Computed values

With GFN1-xTB (tight binding), we obtain for trigonal CSi3Sn4 (P3m1) (+2.25% biaxial strain in the (0001) plane) an energy relative to the unstrained cell of 5.929 meV/atom and a mean in-plane stress, positive in tension of 1.918 GPa.
Calculations on orthorhombic Ir3Ru (Cmmm) with HSE06 (remark: doubtful: it includes the strain energy of another functional's geometry) yield an energy of formation of -0.02 eV per atom.
Calculations on cubic NbTa2V (Fm-3m) with MACE-MPA-0 (machine-learned potential) yield a longitudinal speed of sound in a polycrystal of 4.306 km/s, a transverse speed of sound in a polycrystal of 1.782 km/s and an elastic Debye temperature of 233.5 K.
Calculations on tetragonal Rh3TiZr2 (P4/mmm) with HISS yield a calculated band gap of 0.00 eV.
Calculations on trigonal CGe4Si (P3m1) (at 3 GPa) with r2SCAN (remark: without LO-TO splitting) yield a top optical phonon of 662 cm⁻¹.
With TPSS, we obtain for tetragonal AlIr2Sc (P4/mmm) a calculated band gap of 0.00 eV.
Calculations on YCuSn (P4/nmm) with HSE06 yield a lowest optical phonon at the zone centre (negative if imaginary) of 75.56 cm⁻¹.
Calculations on RbK2Cu3As2 (R-3m) with LDA yield a mean electron mass of 0.29 electron masses.
With PBEsol, we obtain for orthorhombic ordered Cs0.5K0.5Na0.25Li0.75Te (Fmm2) a bulk modulus of 17 GPa.
Calculations on hexagonal GeSe2 (P6_3mc) (-4.5% biaxial strain in the (0001) plane, other dimensions held) with HSE06 yield a density of states within about 0.2 eV of the Fermi level of 0.109 states/eV per atom.
With r2SCAN, we obtain for monoclinic Bi3K3SSe3Te2 (Cm) a highest zone-centre vibration of the computed cell of 196.7 cm⁻¹ and an energy of mixing from KBiSSe and KBiTeSe in the R3m structure of 15.58 meV/atom.
With PET-OMAD-S (machine-learned potential), we obtain for rhombohedral Cd5PbSTe5 (R3) an elastic Debye temperature of 126.3 K.
Calculations on tetragonal Mo5Rh2Ta (P-4m2) with PBEsol yield a volume of 15.3 Å³ per atom.
Calculations on rhombohedral Cu5Ge (R32) with HSEsol yield a lowest optical phonon at the zone centre (negative if imaginary) of 102.4 cm⁻¹.
With HSE06, we obtain for trigonal CsKNaSb (P-3m1) (-3% uniaxial strain along [11-20]) a calculated smallest direct gap of 0.927 eV, an energy relative to the unstrained cell of 2.972 meV/atom and a uniaxial stress, positive in tension of -0.764 GPa.
Calculations on tetragonal La5LiS8 (I-4) with HSE06 yield an energy of formation of -2.31 eV per atom.
With LDA, we obtain for tetragonal PtTa (P4/mmm) a density of states within about 0.2 eV of the Fermi level of 0.547 states/eV per atom, a mean Fermi velocity of 6.435 10⁵ m/s, a shear modulus (Hill average) of 136.2 GPa, a Young's modulus (Hill average) of 353.0 GPa, an elastic constant C11 of 528.7 GPa and an elastic constant C12 of 114.1 GPa.
With LDA, we obtain for trigonal Ba3Zn2 (P-3m1) a density of states within about 0.2 eV of the Fermi level of 1.206 states/eV per atom.
Calculations on MgO2 (Pa-3) (-1.5% biaxial strain in the (001) plane) with GAM yield an energy relative to the unstrained cell of 4.091 meV/atom and a mean in-plane stress, positive in tension of -4.212 GPa.
Calculations on rhombohedral Ag2Cl6SnSr (R3) with PBEsol yield a static permittivity of 12.5.
Calculations on orthorhombic Ga3N5Ti2 (Imm2) with HSE06 yield a calculated band gap of 0.00 eV.
With MACE-MPA-0 (machine-learned potential), we obtain for orthorhombic Ni2SnY2 (Immm) a lowest optical phonon at the zone centre (negative if imaginary) of 91.06 cm⁻¹.
Calculations on tetragonal Au4Ni (I4/m) with r2SCAN yield a lattice constant a of 6.396 Å, a lattice constant c of 3.948 Å, a density of 17.41 g/cm³, a mean distance to the nearest neighbour of 2.796 Å and a mean distance from Ni to its 12 nearest neighbours of 2.824 Å.
Calculations on trigonal Mo4TaW (P-3m1) with PBEsol yield a density of states within about 0.2 eV of the Fermi level of 0.466 states/eV per atom, a shear modulus (Hill average) of 125.2 GPa, a Young's modulus (Hill average) of 326.4 GPa, an elastic constant C11 of 436.1 GPa, an elastic constant C12 of 184.7 GPa and an elastic constant C13 of 206.7 GPa.
Calculations on rhombohedral ordered Cd0.25Hg0.5Zn0.25S (R3m) with PET-OMat-S (machine-learned potential) yield a lowest optical phonon at the zone centre (negative if imaginary) of 23.29 cm⁻¹, a mean lattice thermal conductivity at 300 K of 1.553 W/(m K), a lattice thermal conductivity across the c axis at 300 K of 1.809 W/(m K), a lattice thermal conductivity along the c axis at 300 K of 1.040 W/(m K) and a mean lattice thermal conductivity at 300 K with a single isotope of each element of 1.565 W/(m K).
Calculations on CoNiAg4 (P4/mmm) (on the lattice of CoNiCu4) with PBEsol yield a net moment of 0.21 μB per atom.
With PBEsol, we obtain for YAgAs (P63/mmc) a density of states within about 0.2 eV of the Fermi level of 0.569 states/eV per atom.
With r2SCAN, we obtain for trigonal CsF6HgIn (P312) a static permittivity of 6.3.
Calculations on tetragonal CuMoTi (P4/nmm) (+1.5% biaxial strain in the (100) plane) with LDA yield a density of states within about 0.2 eV of the Fermi level of 0.551 states/eV per atom.
Calculations on Mg2ZnO3 (Immm) with OFR2 yield a volume of 9.4 Å³ per atom.
Calculations on orthorhombic Ge2Ta3Zr (Fmm2) with PBEsol (remark: without LO-TO splitting) yield a top optical phonon of 309 cm⁻¹.
With PBEsol, we obtain for orthorhombic AlAsGa2P4 (Amm2) a lowest optical phonon at the zone centre (negative if imaginary) of 53.08 cm⁻¹.